{"formula": "MgHgTe2", "sg": "P3m1, trigonal", "case": "(11-20) face, 4.6 Å thick layer", "xc": "HSE06", "calculated energy gap [eV]": 2.92}
{"formula": "Ca2SnSiO6", "sg": "C2/m, monoclinic", "xc": "r2SCAN", "calculated energy gap [eV]": 3.68}
{"formula": "In2Ga2SeTe3", "sg": "Cm", "xc": "r2SCAN", "calculated energy gap [eV]": 0.00}
{"formula": "SrMg2PtGe", "sg": "I4mm, tetragonal", "case": "(100) face, 4.4 Å thick layer", "xc": "r2SCAN+SOC", "calculated energy gap [eV]": 0.00}
{"formula": "CaVO3", "case": "film, in (100) orientation,, around 8 angstroms thick, outermost oxygen swapped out for selenium", "xc": "PBEsol", "calculated energy gap [eV]": 0.00}
{"formula": "Ti2F3I3", "sg": "Amm2", "xc": "PBEsol+DMFT", "calculated energy gap [eV]": 0.00}
{"formula": "CaC2N2S2", "sg": "C2/c", "xc": "TASK", "calculated energy gap [eV]": 4.61}
{"formula": "Sc3As2Se", "sg": "Immm", "xc": "optB88-vdW", "calculated energy gap [eV]": 0.00}
{"formula": "CsKLi2TiSe4", "sg": "P2, monoclinic", "xc": "PBEsol", "calculated energy gap [eV]": 1.82}
{"formula": "Pt2Cu", "sg": "I4/mmm, tetragonal", "xc": "HSE06", "calculated energy gap [eV]": 0.00}
{"formula": "Hf2MnIr", "sg": "P4/mmm", "case": "(110) surface, 11.2 Å film", "xc": "PBEsol", "calculated energy gap [eV]": 0.00}
{"formula": "In4SbTe3", "sg": "I4/mmm, tetragonal", "case": "(100) face, 6.1 Å thick layer", "xc": "r2SCAN+SOC", "calculated energy gap [eV]": 0.00}
{"formula": "Co3NiCu2", "sg": "P-6m2, hexagonal", "case": "(11-20) face, 6.2 Å thick layer", "xc": "HSE06", "calculated energy gap [eV]": 0.00}
{"formula": "Nb3Ag2", "sg": "I4/mmm, tetragonal", "case": "(110) face, 9.5 Å thick layer", "xc": "r2SCAN", "calculated energy gap [eV]": 0.00}
{"formula": "NbMo3Cu2Al6", "sg": "P3m1, trigonal", "xc": "HSE06", "calculated energy gap [eV]": 0.00}
{"formula": "Ta5W", "sg": "P4/mmm, tetragonal", "case": "(101) face, 12.4 Å thick layer", "xc": "HSE06", "calculated energy gap [eV]": 0.00}
{"formula": "BaYZn2Ge2", "case": "film, in (11-20) orientation,, ~8 Å thick, indexed on the ordered crystal's axes, outermost Zn replaced by Cd", "xc": "r2SCAN", "calculated energy gap [eV]": 0.00}
{"formula": "AgPd3Zn2Si4", "sg": "C2, monoclinic", "xc": "HSE12", "calculated energy gap [eV]": 0.00}
{"formula": "Ti2VSe6", "sg": "C2/m", "xc": "mBEEF", "calculated energy gap [eV]": 0.00}
{"formula": "MgTiIrGa", "sg": "F-43m, cubic", "case": "(110) face, 15.3 Å thick layer", "xc": "r2SCAN", "calculated energy gap [eV]": 0.00}
{"formula": "Ca5PdAu4", "case": "film, in (110) orientation,, around 8 angstroms thick, outermost gold swapped out for copper", "xc": "r2SCAN", "calculated energy gap [eV]": 0.00}
{"formula": "Fe4CoAl", "sg": "P4/mmm", "case": "(101) surface, 10.7 Å film", "xc": "HSE06", "calculated energy gap [eV]": 0.00}
{"formula": "Y2PbTe4", "sg": "C2/m, monoclinic", "case": "(001) face, 13.6 Å thick layer", "xc": "HSE12+SOC", "calculated energy gap [eV]": 0.89}
{"formula": "ZrPt6Cu", "sg": "P4/mmm, tetragonal", "xc": "r2SCAN", "calculated energy gap [eV]": 0.00}